Calculations on La3YS6 (P3m1, No. 156) with MACE-MPA-0 (machine-learned potential) yield a C44 of 35.31 GPa, a Hill-averaged Poisson ratio of 0.373, an aggregate compressional wave velocity VP of 4.327 km/s, a transverse wave speed cT in a polycrystalline solid of 1.947 km/s and a Debye temperature from elastic constants of 220.1 K. With optPBE-vdW, we obtain for ScLaYAg (P4mm) an enthalpy of formation of -0.12 eV/atom. Calculations on In6GaPAs6 (R3m) with HSE06 yield a calculated smallest valence-to-conduction band gap at the same k-point of 0.290 eV. With HSE12s, we obtain for Cu2GeS3 (P31m) (on the lattice of Cu2GeSe3) (remark: doubtful: a control may not isolate what it is meant to, or may not be quite as described) an electronic density of states near the Fermi level (within about 0.4 eV) of 0.240 states/eV per atom. With HSE06, we obtain for YTi3 (P63/mmc) an electronic density of states near the Fermi level (within about 0.2 eV) of 0.776 states/eV per atom. Calculations on La2PtGa (P4/mmm) with PBEsol yield a C33 of 79.05 GPa, a C44 of 20.37 GPa, a direction-averaged Drude plasma frequency of 4.101 eV, a ħω_p,ab of 4.066 eV, a c-axis Drude plasma frequency of 4.170 eV and a direction-averaged ρλ of 15.76 10⁻¹⁶ Ω m². With r2SCAN+rVV10, we obtain for ordered KCaI0.5Br2.5 (P1, No. 1) a formation energy referenced to the R-3 phases of KCaBr3 and KCaI3 of 3.286 meV per atom. Calculations on BeCd3Se2Te2 (C2) with WC (remark: doubtful: it includes the strain energy of another functional's geometry) yield a formation energy referenced to the I-42d phases of Be2SeTe and Cd2SeTe of 12.39 meV per atom. Calculations on Mg4BiPN6 (Cm, No. 8) with TASK yield an average electron effective mass of 0.53 m_e. With HSE06, we obtain for ordered PbSe0.5Te0.5 (I-42d, No. 122) an average volume per atom of 44.1 Å3/atom. Calculations on GdSiO (C2/m, No. 12) (+2% [11-20] uniaxial strain) with HSE06 yield a total magnetic moment per atom of 0.00 μB per atom. Calculations on K3H2F (I4/mmm, No. 139) with r2SCAN yield an average volume per atom of 20.9 Å3/atom. Calculations on Sc3AuGa2AlGe2 (Amm2, No. 38) with PET-OMAD-S (machine-learned potential) yield a Hill shear modulus of 19.07 GPa, a VRH Young's modulus of 53.54 GPa, a Hill-averaged Poisson ratio of 0.404, an aggregate compressional wave velocity VP of 4.194 km/s, a transverse wave speed cT in a polycrystalline solid of 1.683 km/s and a Debye temperature from elastic constants of 218.0 K. Calculations on ordered In0.75Al0.25Sb0.5As0.5 (C2, No. 5) (at 1 GPa) with HSE06 yield a lowest zone-center optical phonon frequency (negative if imaginary) of 51.81 cm^-1. Calculations on Lu2Si2O7 (Fd-3m, No. 227) with HSE06 (remark: without LO-TO splitting) yield a highest optical phonon frequency at Γ of 811 cm^-1. Calculations on ordered YSc0.5In0.5N2 (Pmmm, No. 47) with HSE06 yield a calculated smallest valence-to-conduction band gap at the same k-point of 1.752 eV.